a-HfO2 (6.7 OH/nm²), H2O adsorbed on a full inhibitor layer of bis(dimethylamino)dimethylsilane (bound by SiMe2(NMe2)2 + H* → SiC4H12N* + C2H7N; 1.7 per nm²), 1.19 nm² supercell by transition-state theory on rev-vdW-DF2//r2SCAN+rVV10 (remark: r2SCAN+rVV10 missed its lab check on layers' densities and losses; one patch of a glass that a learned potential made) => Arrhenius activation energy Ea,des for desorption of the intact molecule, T = 250 °C 0.47 eV, log10 of the rate constant for non-dissociative desorption in s⁻¹ at 150 °C 10.0, log10 of the rate constant for non-dissociative desorption in s⁻¹ at 250 °C 11.1, log10 of the rate constant for non-dissociative desorption in s⁻¹ at 350 °C 11.9, log10 of the rate constant for non-dissociative desorption in s⁻¹ at 450 °C 12.4
clean (0001) surface of ruthenium, MoCl5 adsorbed on a full inhibitor layer of butanal (bound by butanal → C4H7O* + ½ H2; 3.8 per nm²), 1.57 nm² supercell by transition-state theory on r2SCAN+rVV10 (remark: not checked against measurements; it binds more strongly between the inhibitors; the adsorbed precursor is ionized, so this holds only at about one per cell; with estimated vibrations) => Arrhenius activation energy Ea,des for desorption of the intact molecule, T = 400 °C 1.32 eV, log10 of the desorption prefactor of the molecularly adsorbed species in s⁻¹ at 400 °C 16.8, log10 of the rate constant for non-dissociative desorption in s⁻¹ at 250 °C 4.1, log10 of the rate constant for non-dissociative desorption in s⁻¹ at 400 °C 7.0, log10 of the rate constant for non-dissociative desorption in s⁻¹ at 550 °C 8.7
a-SiO2 (4.1 OH/nm²), dicarbonyl(cyclopentadienyl)cobalt adsorbed, 1.45 nm² supercell by transition-state theory on ωB97M-V//r2SCAN+rVV10 (remark: not checked against measurements; one patch of a glass that a learned potential made; the slab has a lower form) => Arrhenius activation energy Ea,des for desorption of the intact molecule, T = 250 °C 0.87 eV, log10 of the rate constant for non-dissociative desorption in s⁻¹ at 150 °C 7.0, log10 of the rate constant for non-dissociative desorption in s⁻¹ at 250 °C 9.1, log10 of the rate constant for non-dissociative desorption in s⁻¹ at 350 °C 10.4, log10 of the rate constant for non-dissociative desorption in s⁻¹ at 450 °C 11.3
clean (111) surface of platinum, MoO2Cl2 adsorbed on a full inhibitor layer of bis(dimethylamino)dimethylsilane (bound by SiMe2(NMe2)2 → SiC6H17N2* + ½ H2; 1.2 per nm²), less one molecule per cell,, 1.67 nm² supercell by transition-state theory on optB88-vdW//r2SCAN+rVV10 (remark: not checked against measurements; with estimated vibrations) => Arrhenius activation energy Ea,des for desorption of the intact molecule, T = 400 °C 1.02 eV, log10 of the rate constant for non-dissociative desorption in s⁻¹ at 250 °C 7.5, log10 of the rate constant for non-dissociative desorption in s⁻¹ at 400 °C 9.7, log10 of the rate constant for non-dissociative desorption in s⁻¹ at 550 °C 11.1
clean (110) surface of tungsten, Mo(CO)6 adsorbed on a full inhibitor layer of trichloro(propyl)silane (bound by Si(nPr)Cl3 → SiC3H7* + 3 Cl*; 1.3 per nm²), 1.48 nm² supercell by transition-state theory on r2SCAN+rVV10 (remark: not checked against measurements; the adsorbed molecule has taken so much charge that it has all but reacted; the inhibitors move aside, over an unknown barrier; with estimated vibrations) => Arrhenius activation energy Ea,des for desorption of the intact molecule, T = 250 °C 3.54 eV, log10 of the desorption prefactor of the molecularly adsorbed species in s⁻¹ at 250 °C 19.5, log10 of the rate constant for non-dissociative desorption in s⁻¹ at 150 °C -22.6, log10 of the rate constant for non-dissociative desorption in s⁻¹ at 250 °C -14.6, log10 of the rate constant for non-dissociative desorption in s⁻¹ at 350 °C -9.1
β-Si3N4(0001) with 6.0 OH/nm² and 6.0 NH/nm², tetrakis(dimethylamido)hafnium adsorbed on a full inhibitor layer of (dimethylamino)trimethylsilane (bound by SiMe3(NMe2) + H* → SiC3H9* + C2H7N; 2.0 per nm²), less one molecule per cell,, 1.50 nm² supercell by transition-state theory on optB88-vdW//r2SCAN+rVV10 (remark: not checked against measurements; the slab has a lower form; with estimated vibrations) => Arrhenius activation energy Ea,des for desorption of the intact molecule, T = 250 °C 1.52 eV, log10 of the rate constant for non-dissociative desorption in s⁻¹ at 150 °C 1.7, log10 of the rate constant for non-dissociative desorption in s⁻¹ at 250 °C 5.1, log10 of the rate constant for non-dissociative desorption in s⁻¹ at 350 °C 7.5
Mo(110) with a (2×1) overlayer of 0.5 ML O in threefold hollow sites, butanethiol adsorbed, 1.12 nm² supercell by transition-state theory on rev-vdW-DF2//r2SCAN+rVV10 (remark: not checked against measurements) => Arrhenius activation energy Ea,des for desorption of the intact molecule, T = 250 °C 1.20 eV, log10 of the rate constant for non-dissociative desorption in s⁻¹ at 150 °C 3.5, log10 of the rate constant for non-dissociative desorption in s⁻¹ at 250 °C 6.3, log10 of the rate constant for non-dissociative desorption in s⁻¹ at 350 °C 8.1, log10 of the rate constant for non-dissociative desorption in s⁻¹ at 450 °C 9.4
clean TiN (100) facet, MoCl5 adsorbed on a full inhibitor layer of bis(dimethylamino)dimethylsilane (bound by SiMe2(NMe2)2 → SiC4H12N* + C2H6N*; 1.1 per nm²), 1.78 nm² supercell by transition-state theory on rev-vdW-DF2//r2SCAN+rVV10 (remark: not checked against measurements; with estimated vibrations) => Arrhenius activation energy Ea,des for desorption of the intact molecule, T = 400 °C 3.44 eV, log10 of the rate constant for non-dissociative desorption in s⁻¹ at 250 °C -13.8, log10 of the rate constant for non-dissociative desorption in s⁻¹ at 400 °C -6.4, log10 of the rate constant for non-dissociative desorption in s⁻¹ at 550 °C -1.8
a-Al2O3 (7.2 OH/nm²), HfI4 adsorbed, 1.11 nm² supercell by transition-state theory on rev-vdW-DF2//r2SCAN+rVV10 (remark: not checked against measurements; includes a surface proton's move; one patch of a glass that a learned potential made; the slab has a lower form) => Arrhenius activation energy Ea,des for desorption of the intact molecule, T = 250 °C 1.84 eV, log10 of the rate constant for non-dissociative desorption in s⁻¹ at 150 °C -3.1, log10 of the rate constant for non-dissociative desorption in s⁻¹ at 250 °C 1.1, log10 of the rate constant for non-dissociative desorption in s⁻¹ at 350 °C 3.9, log10 of the rate constant for non-dissociative desorption in s⁻¹ at 450 °C 5.9
clean (111) surface of copper, bis(ethylcyclopentadienyl)ruthenium adsorbed on a full inhibitor layer of 1,3-dimethylimidazol-2-ylidene (bound by IMe → C5H7N2* + ½ H2; 3.4 per nm²), 1.48 nm² supercell by transition-state theory on r2SCAN+rVV10 (remark: not checked against measurements; with estimated vibrations) => Arrhenius activation energy Ea,des for desorption of the intact molecule, T = 250 °C 0.62 eV, log10 of the desorption prefactor of the molecularly adsorbed species in s⁻¹ at 250 °C 18.2, log10 of the rate constant for non-dissociative desorption in s⁻¹ at 150 °C 10.8, log10 of the rate constant for non-dissociative desorption in s⁻¹ at 250 °C 12.3